DFT results

| Crystal | System | Functional | Remark | In 3d ⟨ΔEb⟩ over the 11 sites with bonds to 3 O (zero at the mean In binding energy of the film without defects) [eV] | In 3d ⟨ΔEb⟩ over the 16 sites with bonds to 4 O (zero at the mean In binding energy of the film without defects) [eV] | In 3d ⟨ΔEb⟩ over the 5 sites with bonds to 5 O (zero at the mean In binding energy of the film without defects) [eV] |
|---|---|---|---|---|---|---|
| amorphous form of InGaZnO4 | metal with a share of the trapped electrons at an O vacancy holding one H (charge -1; with two electrons trapped on metals) | r2SCAN ΔSCF | not checked against measurements; a learned potential made the glass; without the cell's charged background, about 0.2 eV higher per unit of positive charge; some sites may ionize in a larger cell; some sites aren't minima in HSE06; some sites include a lasting rearrangement of the glass; most sites are probably less stable than at charge +1 | -0.22 | -0.51 | -0.42 |